Computed values

a-Hf-Ti-O (cation ratio Hf:Ti = 61:39)
functional: r2SCAN+rVV10
remark: a learned potential made the glass
κ_min (Cahill-Pohl, 300 K): 1.0 W m-1 K-1
high-temperature limit of the Cahill-Pohl minimum thermal conductivity: 1.1 W m-1 K-1
longitudinal acoustic velocity: 5.23 km/s
transverse sound velocity: 2.73 km/s

a-SiC1.128 (2.746 g/cm3)
functional: r2SCAN+rVV10
remark: a learned potential made the glass
κ_min (Cahill-Pohl, 300 K): 1.6 W m-1 K-1
high-temperature limit of the Cahill-Pohl minimum thermal conductivity: 2.5 W m-1 K-1
longitudinal acoustic velocity: 10.3 km/s
transverse sound velocity: 6.62 km/s